Computed values

monoclinic ZrO2 (space group P21/c), Hf on Zr's site next to interstitial O, charge +1, spin 1/2, about C1 symmetry, nucleus: Zr with 8 O at 2.07 to 2.58 Å, 2.58 Å from the atom with the most spin
functional: r²SCAN on HSE06 geometries
remark: this charge is never the stable one; the isotropic part lacks core polarization; in a test radical the isotropic part was over 25% off the all-electron value
axial ⁹¹Zr hyperfine coupling b (A∥ = a + 2b): 0.12 MHz

amorphous phase of In-Ga-Zn-O with 2:3:1 cation stoichiometry, O atom (bonded to 3 In and 1 Zn; 3.36 Å from the defect) at interstitial H (charge +1; as a hydroxyl; nearest metals Zn at 2.5 Å, Ga at 2.6 Å, In at 2.6 Å, In at 2.7 Å and In at 2.7 Å)
functional: LAK on r²SCAN geometries
remark: such values missed their lab check; a learned potential made the glass
quadrupole coupling C_Q of ¹⁷O: -2.33 MHz

third intermediate in the aqueous cleavage of the B-N bond of B(NH2)2-NHB(NH2)2 (a cluster model of boron nitride) by acid hydrolysis with H3O⁺, 3 further explicit waters, etchant at 1 mol/L, associative path; at this point: adduct
functional: B3LYP-D4/C-PCM
B-N distance (bond to the leaving group): 1.492 Å
B-O distance (new bond): 1.444 Å
angle between the new bond and the bond to the leaving group: 117 degrees

glassy AlF3, reaction Al* + 3 F* + pyridine(g) → Al vacancy + AlF3(py)(g) (py = pyridine) at a top Al atom (originally bonded to 5 F), 1.39 nm² supercell
functional: HSE06-D3(BJ)//r²SCAN+rVV10
remark: not checked against measurements; one site of one small amorphous model
overall reaction energy per atom removed: 1.99 eV

a-GaZnO (Ga:Zn = 5:1), O atom (bonded to 3 Ga; 2.70 Å from the defect) at interstitial H (charge -1; as H on metal; nearest metals Zn at 1.7 Å, Ga at 1.7 Å, Zn at 2.5 Å, Ga at 2.9 Å and Ga at 3.1 Å)
functional: HSE06 on r²SCAN geometries
remark: such values missed their lab check; a learned potential made the glass; usually not the lowest form at this charge
quadrupole coupling C_Q of ¹⁷O: 4.14 MHz

c-indium sesquioxide, nearest-neighbor F_i–Hf_In pair, charge +1, spin 1/2, on the In site with 6 O at a mean 2.19 Å, about C1 symmetry, nucleus: O with 1 Hf at 2.15 Å and 3 In at 2.19 to 2.22 Å, 2.58 Å from the atom with the most spin
functional: HSE
remark: a lower, rearranged state exists
isotropic ¹⁷O hyperfine coupling a: -6.68 MHz
axial ¹⁷O hyperfine coupling b (A∥ = a + 2b): -7.19 MHz
quadrupole coupling eQVzz/h of ¹⁷O: -1.15 MHz
field-gradient asymmetry η: 0.81
net spin on the atom (in its Voronoi cell): 0.037 electrons
net s spin on the atom (in its PAW sphere): 0.001 electrons

non-polar orthorhombic (Pbcn) HfO2 with In on 6.25% of the cation sites and compensating vacancies on 1.56% of the O sites, clamped to the polar phase's (001) plane at 0% biaxial strain, in its own lowest orientation, one quasi-random Hf30In2O63 cell
functional: HSE06 on r²SCAN+rVV10 geometries
remark: not checked against measurements
theoretical band gap (counting any defect levels): 4.8 eV

surface reaction Al(C2H5)2F_ads → Al(C2H5)2_ads + F_ads on RuAl(110), Al/Ru termination
functional: harmonic transition-state theory on rev-vdW-DF2
remark: this method missed its lab check on barriers
log10 of the forward rate constant in s⁻¹ (200 °C): 7.7
log10 of the forward rate constant in s⁻¹ (300 °C): 8.9
log10 of the forward rate constant in s⁻¹ (400 °C): 9.5
log10 of the backward rate constant in s⁻¹ (300 °C, per site at unit coverages): 13.0
log10 of the reaction probability per collision from the gas (300 °C): 0.0

homogeneous gas reaction in which IrCl3 oxidatively adds H2O to afford IrH(OH)Cl3
functional: transition-state theory with Eckart tunneling on PW6B95-D3(BJ)//ωB97X-D3(BJ)
remark: the same calculation in ωB97M-V missed its lab check on rates; may be far slower at low pressure; the pair may be trapped as a complex; strong spin-orbit coupling is left out
log10 of the rate constant in cm³ molecule⁻¹ s⁻¹ (100 °C, high-pressure limit): -21.7
log10 of the rate constant in cm³ molecule⁻¹ s⁻¹ (200 °C, high-pressure limit): -20.0
log10 of the rate constant in cm³ molecule⁻¹ s⁻¹ (300 °C, high-pressure limit): -18.9
log10 of the rate constant in cm³ molecule⁻¹ s⁻¹ (400 °C, high-pressure limit): -18.0

intergranular diffusion of Al along the Σ9 (221)[1-10] symmetric tilt boundary in fcc Ir
functional: r²SCAN
remark: this method missed its lab check
activation energy including any defect formation (along [1-10]): 2.23 eV
activation energy including any defect formation (along [11-4]): 3.07 eV
activation energy in the easiest direction minus the bulk's: -1.87 eV
activation energy in the easiest direction minus the bulk's, plus the segregation energy: -2.02 eV

amorphous phase of In-Ga-Zn-O with 10:1:1 cation stoichiometry, O atom (neighbours In at 2.05 Å (which has 5 O), In at 2.07 Å (6 O), In at 2.12 Å (5 O)), defect-free, melt-quenched sample 5
functional: r²SCAN ΔSCF
remark: not checked against measurements; a learned potential made the glass
core-level O 1s binding-energy shift (relative to its element's mean in the defect-free film): 0.18 eV

wurtzite GaN (space group P63mc), Ca on Ga's site next to P on N's site, charge 0, C3v symmetry, local vibrational mode: the 2nd highest of 2, mainly a stretch of Ca-P, in a phonon gap
functional: r²SCAN
remark: its lab check passed, but had no case like this
isotope shift of the harmonic wavenumber (⁴⁴Ca in place of ⁴⁰Ca at a Ca 2.59 Å from the defect's P): -3.9 cm-1